AlMo2N5 (P63/mmc)
functional: r2SCAN meta-GGA
energy of formation: -0.32 eV/atom

Al2GaCuO5 (C2/m, #12)
functional: r2SCAN meta-GGA
net moment: 0.00 μB/atom